Simulation summary

diamond cubic Si in Fd-3m, Zn-F pair (Zn(Si)–Fᵢ), charge +1, spin 1, about Cs symmetry, nucleus: Si with 4 Si at 2.34 to 2.36 Å, 5.76 Å from the atom with the most spin; DD-PBE0 on HSE06 geometries (remark: the ground state is unsure; not fully relaxed; sensitive to the k-mesh; the isotropic part lacks core polarization); A_iso(²⁹Si): -2.97 MHz; silicon-29 dipolar hyperfine coupling constant (A∥ − A_iso)/2: -0.86 MHz